* SiH3CH3* dissociation to SiH2CH3* and H* on the Ni/Si-terminated NiSi(111) surface at a preadsorbed CH2CHCH2 coverage of 1.7 nm⁻², 1.16 nm² cell: RPBE//rev-vdW-DF2 reverse activation energy relative to the separately adsorbed products 1.34 eV, E_TS relative to the gas-phase reactant 0.44 eV, E_TS(covered) − E_TS(clean), both relative to the gas phase -0.04 eV
* CH3CH2OH* → CH2CH2OH* + H* on EtCp-precovered Mo(110) (2.3 EtCp/nm²), 1.75 nm² cell: RPBE//rev-vdW-DF2 reverse activation energy relative to the separately adsorbed products 0.46 eV, E_TS relative to the gas-phase reactant 1.77 eV
* the reaction N2H4* → 2 NH2* on Ir(111) precovered with 1.9 (Cp) per nm², 1.61 nm² cell: rev-vdW-DF2 (remark: this method missed its lab check on clean surfaces' barriers; the layer rearranges into a lower form than its reference; the layer has a lower arrangement that the search missed) reverse activation energy relative to the separately adsorbed products 1.29 eV